Relaxed structures from a DFT study of Ga on In's site at the P core of the 30° Shockley partial in InP (F-43m)

They can include metastable forms and reference structures, such as a clean host or a free molecule. Learned potentials proposed many of the starting structures, and made any amorphous part.

The defect in the dipole's cell (GaIn287P288, charge +2), relaxed in r2SCAN:
576
Lattice="22.3452 -20.4671 0.9988 21.172 20.4671 -0.9253 0 0 16.707" pbc="T T T"
P 13.011 9.774 -0.4
P 27.517 9.784 -0.254
In 15.436 10.621 -0.277
In 29.911 10.653 -0.341
P 15.467 13.188 -0.259
P 17.883 6.351 -0.222
P 25.143 6.376 -0.188
In 20.3 7.207 -0.186
In 27.542 7.232 -0.247
P 20.28 9.767 -0.207
In 22.692 10.621 -0.201
P 22.7 13.179 -0.167
In 17.894 14.035 -0.18
In 25.106 14.033 -0.201
P 22.81 2.967 -0.098
In 17.949 3.79 -0.143
In 25.208 3.824 -0.122
P 17.965 16.598 -0.093
P 25.135 16.589 -0.12
In 20.393 17.467 -0.068
Ga 15.815 0.427 0.029
In 22.938 0.415 0.037
P 13.628 -0.43 0.133
In 20.702 -2.982 0.175
In 13.571 -2.999 0.289
In 27.992 -2.995 0.252
P 30.527 -7.239 0.4
P 32.971 -3.759 0.388
In 11.187 -6.549 0.48
In 32.947 -6.353 0.494
P 11.25 -4.032 0.488
P 8.748 -7.274 0.617
In 6.354 -3.009 0.734
In 35.415 -2.973 0.83
P 6.415 -0.446 0.865
In 4.078 0.466 0.986
P 42.946 -0.439 1.083
In 40.554 0.429 1.139
P 35.647 -0.419 1.233
P 4.414 3.001 1.24
In 6.867 3.828 1.303
P 6.924 6.385 1.422
In 35.962 3.922 1.501
P 35.978 6.458 1.549
P 10.009 -0.635 1.625
In 9.363 7.195 1.62
P 11.899 2.92 1.718
P 33.548 3.152 1.719
In 31.142 7.297 1.705
P 31.135 9.837 1.73
In 11.798 10.65 1.669
In 14.323 3.784 1.835
P 14.256 6.348 1.759
P 28.762 6.395 1.835
P 16.655 9.778 1.821
In 26.311 10.631 1.841
In 28.803 3.844 1.903
P 21.524 6.375 1.909
In 16.67 7.217 1.852
In 23.932 7.225 1.9
P 23.905 9.779 1.884
In 19.074 10.625 1.878
P 19.094 13.186 1.911
P 26.309 13.185 1.873
In 21.509 14.041 1.929
P 19.188 2.977 1.966
P 26.421 2.968 1.971
In 21.596 3.822 1.98
P 21.569 16.6 2.017
In 23.982 17.468 1.992
P 31.309 -0.456 2.078
P 16.875 -0.371 2.051
P 24.174 -0.444 2.125
In 12.281 0.414 2.129
In 19.307 0.428 2.114
In 26.565 0.417 2.098
In 33.545 0.674 2.141
In 21.946 -16.615 2.238
P 19.532 -17.481 2.28
P 22.007 -14.058 2.329
In 24.427 -13.21 2.338
In 21.996 -6.389 2.341
P 21.928 -3.835 2.268
In 24.339 -2.996 2.28
In 17.087 -2.934 2.27
In 17.216 -13.175 2.388
P 24.446 -10.651 2.372
P 17.206 -10.627 2.42
In 19.615 -9.782 2.373
In 26.868 -9.812 2.42
P 19.584 -7.228 2.357
P 26.857 -7.249 2.391
In 14.756 -6.393 2.442
P 14.71 -3.837 2.404
P 29.237 -3.842 2.372
In 31.66 -2.993 2.427
In 29.279 -6.409 2.469
In 9.973 -3.1 2.471
P 31.728 -10.695 2.567
In 12.377 -9.807 2.561
P 12.361 -7.26 2.605
P 34.165 -7.236 2.607
In 7.538 -6.433 2.714
In 36.6 -6.421 2.82
P 7.569 -3.883 2.772
In 7.844 0.427 2.798
P 36.661 -3.852 2.902
In 39.111 -3.019 3.001
P 2.974 -0.439 3.088
In 0.585 0.436 3.143
P 39.363 -0.464 3.217
In 37.002 0.415 3.295
P 8.143 2.927 3.375
P 37.116 2.98 3.551
In 10.601 3.719 3.747
P 10.589 6.302 3.73
In 34.78 7.286 3.656
In 32.343 4.006 3.813
P 32.35 6.522 3.797
In 13.011 7.187 3.83
P 13.012 9.766 3.774
In 29.926 10.66 3.832
In 27.549 7.243 3.927
P 27.526 9.795 3.921
In 15.433 10.623 3.9
P 15.459 13.192 3.921
P 15.532 2.971 3.979
P 30.018 2.983 3.984
In 17.956 3.819 4.036
P 17.89 6.375 3.956
P 25.151 6.378 3.986
In 20.308 7.222 3.992
P 20.288 9.78 3.969
In 22.701 10.634 3.975
P 22.717 13.193 4.008
In 17.886 14.032 4.002
In 25.127 14.053 3.974
P 22.815 2.969 4.076
In 25.211 3.825 4.054
P 17.947 16.595 4.096
P 25.194 16.614 4.053
In 20.372 17.46 4.114
P 27.732 -0.459 4.222
P 20.558 -0.432 4.195
In 15.666 0.426 4.192
In 22.958 0.418 4.197
In 30.093 0.422 4.162
P 23.133 -17.474 4.325
In 25.558 -16.614 4.334
In 20.712 -2.981 4.346
In 18.346 -16.61 4.381
P 25.63 -14.057 4.431
In 20.807 -13.198 4.424
P 23.208 -7.24 4.438
In 18.373 -6.369 4.438
P 18.304 -3.811 4.358
P 25.563 -3.848 4.388
In 27.98 -3.007 4.435
P 13.23 -0.434 4.363
P 18.396 -14.054 4.464
In 28.056 -13.216 4.501
P 28.09 -10.653 4.52
P 20.814 -10.64 4.46
In 16.007 -9.786 4.52
In 23.231 -9.797 4.457
P 15.976 -7.238 4.514
In 25.626 -6.406 4.468
In 13.478 -2.982 4.472
P 13.605 -10.645 4.615
In 30.518 -9.813 4.635
P 30.529 -7.236 4.577
P 32.984 -3.761 4.565
In 11.116 -6.354 4.667
In 32.951 -6.355 4.67
P 11.061 -3.765 4.685
P 8.736 -7.257 4.794
In 6.439 -2.998 4.901
In 35.444 -3.008 4.992
P 6.742 -0.439 4.989
In 4.295 0.426 5.127
P 42.882 -0.446 5.276
In 40.501 0.434 5.347
In 33.547 0.667 5.326
P 35.786 -0.467 5.385
P 4.449 2.98 5.405
In 6.89 3.812 5.46
P 6.936 6.374 5.584
In 35.976 3.92 5.653
P 35.981 6.457 5.73
In 9.369 7.195 5.789
In 11.801 10.649 5.843
P 11.846 2.885 5.927
P 33.57 3.13 5.857
In 31.137 7.302 5.907
P 31.132 9.84 5.913
In 14.278 3.789 6.042
P 14.235 6.353 5.951
P 28.757 6.398 6.012
In 16.66 7.212 6.031
P 16.652 9.775 5.997
In 26.308 10.625 6.017
P 19.192 2.976 6.136
P 26.416 2.967 6.149
In 28.796 3.847 6.057
P 21.528 6.376 6.084
In 23.935 7.224 6.073
P 23.903 9.777 6.06
In 19.073 10.623 6.054
P 19.097 13.184 6.085
P 26.3 13.177 6.055
In 21.513 14.042 6.101
P 31.434 -0.412 6.229
In 21.599 3.823 6.154
P 21.576 16.601 6.183
In 23.988 17.477 6.15
P 16.962 -0.429 6.262
P 24.149 -0.444 6.314
In 19.358 0.426 6.271
In 26.539 0.416 6.301
In 21.935 -16.609 6.42
P 21.919 -3.833 6.45
In 17.101 -2.979 6.449
P 19.52 -17.477 6.461
P 22.003 -14.052 6.507
In 24.42 -13.198 6.517
P 24.446 -10.641 6.549
P 19.576 -7.22 6.535
In 21.991 -6.388 6.521
P 14.711 -3.853 6.531
P 29.252 -3.828 6.547
In 24.331 -2.995 6.46
In 17.218 -13.174 6.565
P 17.205 -10.625 6.605
In 19.613 -9.776 6.551
In 26.869 -9.804 6.6
P 26.863 -7.241 6.569
In 14.759 -6.405 6.601
In 29.286 -6.398 6.646
In 31.675 -2.958 6.593
In 12.111 0.401 6.56
P 31.731 -10.695 6.74
In 12.376 -9.816 6.697
P 12.361 -7.272 6.694
P 34.165 -7.236 6.785
In 7.528 -6.45 6.902
In 9.928 -3.1 6.913
In 36.597 -6.415 7.005
P 7.53 -3.905 6.993
P 36.648 -3.844 7.101
In 39.094 -3.003 7.188
P 3.004 -0.428 7.181
In 7.684 0.443 7.225
In 0.61 0.437 7.265
P 39.285 -0.441 7.423
In 36.908 0.476 7.53
P 8.094 2.962 7.578
P 9.937 -0.629 7.738
P 37.101 3.018 7.738
In 34.768 7.298 7.832
In 10.565 3.738 7.944
P 10.579 6.317 7.911
In 32.35 3.912 7.969
P 32.362 6.456 7.967
In 13.001 7.205 8.017
P 13.01 9.779 7.954
In 29.907 10.645 8.012
P 17.897 6.387 8.131
In 27.541 7.229 8.107
P 20.286 9.782 8.147
P 27.513 9.779 8.099
In 15.437 10.624 8.077
P 15.468 13.191 8.095
P 15.56 2.973 8.152
P 29.998 3.002 8.154
In 17.97 3.836 8.206
In 25.206 3.822 8.232
P 25.142 6.374 8.166
In 20.314 7.227 8.167
In 22.699 10.628 8.152
P 22.701 13.184 8.187
In 17.894 14.037 8.174
In 25.107 14.035 8.153
P 25.132 16.59 8.233
In 30.175 0.465 8.287
P 22.808 2.966 8.255
P 17.966 16.599 8.26
In 20.394 17.468 8.286
P 20.53 -0.43 8.401
P 27.795 -0.442 8.383
In 15.862 0.44 8.39
In 22.934 0.414 8.39
P 23.143 -17.475 8.491
In 25.569 -16.615 8.493
In 20.698 -2.981 8.528
P 13.525 -0.482 8.492
In 18.345 -16.606 8.564
P 18.396 -14.05 8.643
P 25.635 -14.058 8.596
In 20.807 -13.192 8.603
P 20.816 -10.634 8.636
In 23.233 -9.793 8.636
P 23.211 -7.235 8.615
In 18.363 -6.378 8.626
In 25.63 -6.398 8.644
P 18.291 -3.823 8.558
P 25.571 -3.839 8.563
In 13.55 -3.036 8.643
In 27.988 -2.994 8.605
In 28.065 -13.228 8.668
P 28.093 -10.662 8.694
In 15.989 -9.784 8.698
P 15.956 -7.231 8.696
P 32.972 -3.762 8.742
P 13.577 -10.621 8.794
In 30.52 -9.818 8.811
P 30.528 -7.24 8.753
In 11.177 -6.565 8.833
In 32.949 -6.356 8.848
P 11.228 -4.052 8.843
P 8.739 -7.283 8.971
In 6.349 -3.008 9.088
In 35.416 -2.973 9.184
P 6.395 -0.445 9.222
In 4.063 0.467 9.34
P 42.946 -0.438 9.436
In 40.554 0.429 9.493
P 35.648 -0.419 9.587
P 4.411 3.001 9.594
In 6.865 3.829 9.658
P 6.925 6.385 9.776
In 35.962 3.922 9.855
P 35.978 6.458 9.903
P 9.979 -0.639 9.981
In 9.364 7.194 9.976
In 11.8 10.647 10.028
P 11.897 2.918 10.073
P 33.548 3.152 10.072
P 14.249 6.375 10.124
In 31.141 7.294 10.059
P 31.133 9.834 10.083
In 14.307 3.818 10.209
P 28.76 6.393 10.19
In 16.671 7.225 10.209
P 16.655 9.785 10.177
P 23.905 9.779 10.238
In 19.076 10.63 10.233
In 26.31 10.629 10.195
P 26.307 13.183 10.227
P 19.185 2.975 10.316
P 26.419 2.967 10.325
In 21.594 3.823 10.333
In 28.802 3.842 10.257
P 21.525 6.376 10.263
In 23.933 7.225 10.255
P 19.094 13.19 10.266
In 21.51 14.043 10.284
In 23.982 17.469 10.348
P 31.308 -0.457 10.43
P 21.568 16.602 10.371
P 24.162 -0.442 10.485
In 12.249 0.408 10.496
In 19.344 0.427 10.5
In 26.557 0.416 10.453
In 33.545 0.673 10.493
P 19.532 -17.481 10.633
In 21.945 -16.614 10.591
P 21.922 -3.831 10.625
In 24.334 -2.994 10.635
P 16.942 -0.421 10.562
P 22.007 -14.056 10.681
In 17.215 -13.175 10.742
In 24.427 -13.209 10.691
P 24.445 -10.649 10.724
In 19.613 -9.775 10.728
P 19.577 -7.219 10.717
P 26.856 -7.249 10.743
In 21.992 -6.386 10.697
P 29.235 -3.842 10.724
In 17.101 -2.972 10.655
P 17.205 -10.626 10.775
In 26.868 -9.811 10.772
In 14.753 -6.399 10.797
In 29.278 -6.409 10.821
P 14.71 -3.846 10.758
In 9.964 -3.103 10.825
In 31.659 -2.994 10.779
P 31.729 -10.696 10.921
In 12.376 -9.812 10.915
P 12.358 -7.266 10.957
P 34.166 -7.238 10.963
In 7.534 -6.436 11.068
P 7.561 -3.886 11.125
In 36.601 -6.421 11.175
In 7.828 0.427 11.152
P 36.662 -3.852 11.256
In 39.111 -3.019 11.356
P 2.971 -0.438 11.447
In 0.582 0.437 11.499
P 39.364 -0.464 11.571
In 37.002 0.415 11.648
P 8.141 2.925 11.73
P 37.116 2.98 11.905
In 34.78 7.286 12.01
In 10.6 3.717 12.103
P 10.589 6.3 12.088
P 13.011 9.765 12.137
In 32.343 4.006 12.166
P 32.35 6.522 12.151
In 13.011 7.185 12.204
In 29.925 10.658 12.185
P 15.532 2.964 12.334
P 30.018 2.983 12.337
P 17.889 6.373 12.309
P 25.15 6.378 12.342
In 20.306 7.221 12.345
In 27.549 7.242 12.281
P 20.288 9.78 12.323
P 27.525 9.794 12.275
In 15.433 10.622 12.258
In 22.7 10.633 12.329
P 15.459 13.191 12.276
In 25.127 14.052 12.329
P 22.813 2.968 12.43
In 17.954 3.816 12.388
In 25.21 3.824 12.407
P 22.717 13.193 12.362
In 17.886 14.032 12.357
P 25.194 16.614 12.408
In 30.093 0.422 12.514
P 17.947 16.594 12.451
In 20.372 17.46 12.469
P 27.732 -0.46 12.574
P 20.557 -0.431 12.593
In 15.665 0.424 12.634
In 22.958 0.418 12.57
P 23.131 -17.474 12.678
In 18.346 -16.61 12.734
In 25.556 -16.614 12.688
P 25.563 -3.848 12.74
In 20.713 -2.982 12.709
P 13.226 -0.438 12.721
P 18.396 -14.054 12.818
P 25.629 -14.057 12.784
In 20.807 -13.197 12.776
P 20.814 -10.64 12.812
In 23.231 -9.798 12.809
P 23.207 -7.24 12.791
In 18.373 -6.369 12.81
In 25.626 -6.406 12.821
P 18.305 -3.811 12.753
In 13.477 -2.987 12.824
In 27.979 -3.008 12.787
In 28.056 -13.216 12.855
P 28.09 -10.652 12.873
In 16.006 -9.787 12.875
P 15.976 -7.238 12.87
P 30.529 -7.236 12.929
P 32.984 -3.761 12.918
P 13.605 -10.645 12.97
In 30.518 -9.813 12.988
In 11.115 -6.357 13.019
In 32.951 -6.355 13.024
P 11.06 -3.768 13.035
P 8.735 -7.258 13.147
In 6.44 -3 13.256
In 35.444 -3.008 13.346
P 6.743 -0.441 13.348
In 4.296 0.426 13.484
P 42.882 -0.446 13.633
P 35.786 -0.467 13.739
In 40.501 0.434 13.702
In 33.547 0.667 13.677
P 4.448 2.98 13.759
In 6.889 3.812 13.813
P 6.934 6.375 13.938
In 35.976 3.92 14.007
P 35.981 6.457 14.084
In 9.367 7.195 14.144
P 33.57 3.13 14.211
In 11.799 10.652 14.201
P 11.851 2.881 14.283
P 14.241 6.322 14.317
In 31.138 7.303 14.261
P 31.133 9.841 14.267
In 14.295 3.748 14.42
In 28.797 3.848 14.411
P 21.525 6.373 14.438
P 28.758 6.399 14.366
In 16.658 7.202 14.388
In 23.932 7.223 14.428
P 16.651 9.766 14.352
P 23.903 9.777 14.414
In 19.071 10.618 14.409
In 26.308 10.625 14.371
P 19.096 13.18 14.439
P 26.302 13.177 14.409
P 19.19 2.975 14.488
P 26.417 2.968 14.503
In 21.597 3.82 14.508
In 21.512 14.039 14.456
P 21.577 16.6 14.537
In 23.989 17.476 14.505
P 31.435 -0.411 14.581
P 24.16 -0.446 14.674
In 19.321 0.427 14.658
In 26.547 0.417 14.657
P 19.52 -17.478 14.815
In 21.935 -16.61 14.773
P 21.926 -3.837 14.807
In 24.336 -2.997 14.816
In 17.088 -2.947 14.832
P 16.895 -0.383 14.77
P 22.003 -14.054 14.86
In 17.218 -13.175 14.919
In 24.42 -13.199 14.87
P 24.446 -10.642 14.901
In 19.615 -9.782 14.906
P 19.581 -7.227 14.895
P 26.863 -7.241 14.921
In 21.995 -6.391 14.877
P 14.71 -3.851 14.886
P 29.253 -3.828 14.899
In 31.676 -2.957 14.946
In 12.142 0.405 14.925
P 17.206 -10.627 14.959
In 26.869 -9.804 14.953
P 12.362 -7.269 15.047
In 14.759 -6.402 14.956
In 29.287 -6.398 14.998
P 31.73 -10.694 15.094
In 12.377 -9.813 15.051
P 34.164 -7.234 15.14
In 7.531 -6.449 15.256
P 7.537 -3.903 15.347
In 9.937 -3.099 15.265
In 36.597 -6.415 15.36
P 36.647 -3.844 15.455
In 39.093 -3.003 15.542
P 3.008 -0.429 15.539
In 0.614 0.436 15.621
In 7.707 0.444 15.576
P 39.284 -0.442 15.777
In 36.907 0.476 15.884
P 8.098 2.964 15.93
P 9.968 -0.626 16.09
P 37.101 3.018 16.092
In 34.768 7.299 16.185
In 10.569 3.739 16.296
In 32.351 3.913 16.322
P 10.579 6.317 16.264
P 32.363 6.457 16.321
In 13.004 7.197 16.37
P 15.57 2.817 16.52
P 30 3.003 16.508
In 30.181 0.466 16.64
P 27.803 -0.442 16.737
P 23.143 -17.475 16.845
In 25.569 -16.616 16.847
P 20.538 -0.432 16.754
In 18.345 -16.607 16.918
P 18.296 -3.825 16.912
P 25.577 -3.841 16.917
P 18.397 -14.052 16.997
P 25.634 -14.059 16.95
In 20.808 -13.197 16.957
In 28.064 -13.228 17.022
P 28.091 -10.661 17.048
P 20.819 -10.64 16.99
In 23.235 -9.796 16.989
P 15.957 -7.23 17.05
P 23.216 -7.239 16.968
In 18.364 -6.38 16.981
In 25.633 -6.4 16.998
P 13.578 -10.619 17.147
In 15.99 -9.783 17.052
In 30.518 -9.818 17.164
